indium arsenide (InAs) [#216], one-dimensional strain normal to (111), laterally clamped by RPBE -> true tensile stress (at 1.2% tensile strain) 1.00 GPa, true tensile stress (at 3% tensile strain) 2.42 GPa, true tensile stress (at 6% tensile strain) 4.45 GPa, true tensile stress (at 9% tensile strain) 5.99 GPa, true tensile stress (at 12% tensile strain) 6.96 GPa, true tensile stress (at 14% tensile strain) 7.17 GPa